Nb$_2$Mg$_4$O$_9$ (P-3c1, no. 165) | PBE0 | lattice constant a: 5.153 Å | lattice constant c: 13.987 Å [experiment: a = 5.171 Å (Nb2Mn4O9 type)]
SnCs$_2$P$_2$Se$_6$ (P2$_1$/c, no. 14) | rev-vdW-DF2 | lattice constant a: 10.162 Å | lattice constant b: 13.040 Å | lattice constant c: 10.901 Å | cell angle β: 94.06 degrees